first transition state in the aqueous oxidation of the Si-Si bond of SiF-Si at a corner of a ten-atom cage cut from silicon and capped with H, as on a (111) face (a cluster model of silicon) by H2O2 with HF, 3 further explicit waters, etchant at 1 mol/L, its parts already together, multistep oxidation; at this point: Si-O forms and H transfer / ωB97M-V/SMD//B3LYP-D4 / WBI of the Si–Si bond to the leaving group 0.94 / intrinsic atomic orbital partial charge on the central silicon atom 0.72 e / net atomic charge of the leaving Si from IAO population analysis 0.18 e / WBI of the forming Si–O bond 0.29
ferroelectric o-phase (Pca21) Hf0.5Zr0.5O2 (001) layer between two grounded O-terminated RuO2 (100) contacts, 8 cation planes thick, ordered alloy, rutile RuO2 strained to fit the film, abrupt single-domain model, polarization counted from cubic fluorite, with 1/2 O removed and 1/2 N added for each outermost cation at its top interface, at the bottom electrode / PBEsol with a finer k-mesh on r²SCAN+rVV10 geometries (remark: the same calculation in r2SCAN+rVV10 missed its lab check; an electrode reconstructed; sensitive to spin; includes any change in the interface's bonding) / n-type SBH difference between polarization states (away from minus toward the electrode) 1.68 eV
wurtzite AlN in P63mc, Cr on Al's site, charge -2, spin 5/2, about C3v symmetry, nucleus: Al with 4 N at 1.82 to 1.92 Å, 3.0 Å from the atom with the most spin, mean of 3 alike / r²SCAN on HSE06 geometries (remark: the isotropic part lacks core polarization) / isotropic ²⁷Al HFCC 2.15 MHz / ²⁷Al anisotropic hyperfine constant b (A∥ = a + 2b) 0.52 MHz
Fe on Pt's site in free-standing monolayer 1T-PtS2 / r²SCAN+rVV10 (remark: a lower bound, as the guest's own compounds aren't counted; not checked against measurements) / E_form of the neutral defect, Pt-rich, Fe reference: bcc bulk 0.53 eV / E_form of the neutral defect, S-rich, Fe reference: bcc bulk -0.57 eV
Ti3AlC–monoclinic HfO2–Ti3AlC junction with all three layers (001)-oriented, N on C's site (2.1 Å into the electrode from the electrode's outer plane; nearest its centre are N at 0.0 Å, Ti at 2.0 Å and Ti at 2.0 Å) in a stack / PBEsol on r²SCAN geometries (remark: atoms' shifts narrowly missed their lab check; one small model of the interface; the stack's own moments are left out) / initial-state ΔBE(Ti 2p) due to the defect (avg. of 4 atoms, 2.0 Å from defect center) 0.11 eV / initial-state Ti 2p core-level shift (CLS) in binding energy due to the defect for a single atom at 2.1 Å from its centre (lower in value of 2 inequivalent sites there) -0.04 eV / defect-induced initial-state Ti 2p binding-energy shift for one atom 2.1 Å from the defect center (higher-valued of 2 site types at that distance) 0.07 eV / initial-state Al 2p binding energy shift due to the defect, for a single atom 3.4 Å from the defect centre -0.01 eV / initial-state ΔBE(Al 2p) due to the defect (avg. of 3 atoms, 3.5 Å from defect center) 0.02 eV / initial-state ΔBE(Al 2p) due to the defect (avg. of 4 atoms, 3.6 Å from defect center) 0.01 eV
the gas-phase oxidative addition Rh(CH2CHCH2)(CO)2 + CH3OH → RhH(CH2CHCH2)(CH3O)(CO)2 / transition-state theory with Eckart tunneling on PBE0-D3(BJ)//ωB97X-D3(BJ) (remark: the same calculation in ωB97M-V missed its lab check on rates; may be far slower at low pressure) / log₁₀[k_∞(100 °C)/(cm³ molec⁻¹ s⁻¹)] -38.2 / log₁₀[k_∞(200 °C)/(cm³ molec⁻¹ s⁻¹)] -33.2 / log₁₀[k_∞(300 °C)/(cm³ molec⁻¹ s⁻¹)] -30.0 / log₁₀[k_∞(400 °C)/(cm³ molec⁻¹ s⁻¹)] -27.6
germanium, chromium at a substitutional site, at the measured lattice, charge 0, spin 1, about Td symmetry, nucleus: Ge with 4 Ge at 2.45 Å, 7.97 Å from the atom with the most spin, mean of 12 alike / DD-PBE0 on HSE06 geometries (remark: may be spin-contaminated) / net unpaired spin inside the atomic Voronoi polyhedron -0.008 electrons
monoclinic hafnia, vacancy–vacancy complex (V_O–V_O), first O site 4-coordinate by Hf, mean 2.20 Å, second O site 3-coordinate by Hf, mean 2.08 Å, spin-only moments 0 μB (charge +2) and 1 μB (charge +1), charge +2 in a higher-lying local minimum / DFT-r2SCAN (remark: the pair isn't bound at some charges; such barriers missed their lab check, and real ones can be far lower) / Marcus barrier for electron capture in charge state +2 0.31 eV